Computed values

HSE06 ΔSCF on r²SCAN+rVV10 geometries predicts that a C atom (in CH3AlCl; bonded to 3 H and Al) of reacted AlMe2Cl (split into CH3AlCl (on O) and CH3 (on Si)) on amorphous SiO2 bearing 4.1 fluorine atoms per square nanometer (coverage = 0.69/nm2) (remark: its lab check passed, but had no case like this; one small patch, and a learned potential made the glass; the surface is metastable, as it has a lower form; other products may be lower) has an EB(C 1s) (adsorbate-free surface E_vac = 0, calibrated to one experimental line) of 289.43 eV.